Calculated properties

Compound; Symmetry; Case; Method; Remark; Isotropic ⁸⁹Y hyperfine coupling a [MHz]; Axial ⁸⁹Y hyperfine coupling b (A∥ = a + 2b) [MHz]
cubic O₃Y₂; Ia3̄, No. 206; complex of H in an interstitial position and a N dopant on an O site, charge +1, spin 1/2, about C1 symmetry, nucleus: Y with 5 O at 2.19 to 2.34 Å, 1 N at 2.40 Å and 1 H at 2.66 Å, 2.4 Å from the atom with the most spin; PBEsol on HSE06 geometries; "this charge is never the stable one; the isotropic part lacks core polarization"; 5.26; -0.75